DFT results

When the gas-phase reaction Ru(acac)2(CO)2 → Ru(acac)2(CO) + CO (acac: acetylacetonato) is calculated with a collision-limit estimate on r2SCAN-D4//PBE0-D3(BJ) (remark: not checked against measurements), the upper-limit estimate of log10(k_∞ / s⁻¹) at T = 200 °C is -3.8, the upper-limit estimate of log10(k_∞ / s⁻¹) at T = 300 °C is 0.0 and the upper-limit estimate of log10(k_∞ / s⁻¹) at T = 400 °C is 2.7.